Calculated properties

substitutional S on the Co site at the Σ3 (112)[1-10] symmetric tilt grain boundary in CoSi2 (fluorite structure), Γ = 1/1.04 atoms/nm² / r2SCAN meta-GGA (remark: not checked against measurements) / E_seg at the most stable segregation site, relative to a substitutional site in bulk CoSi2 (negative if bound): -0.44 eV